compound & symmetry & case & method & energy of substitution [eV] \\
\hline
PtZn3 & Pm-3m, no. 221 & Mn(Pt) defect, substituted fraction x = 1/8 & r²SCAN & 1.2 \\
Mg2PdGa3 & P63/mmc & Cd substituting for Ga, 1 in 18 & r²SCAN & 0.5 \\
2H-ScCuO2 & P63/mmc & Nb substituting for Sc, 1 in 8 & r²SCAN+rVV10 & 4.5 \\
Ta10Ge7 & P-31m, no. 162 & Zn(Ge) defect (6-fold site), substituted fraction x = 1/14 & r²SCAN+SOC & 0.6 \\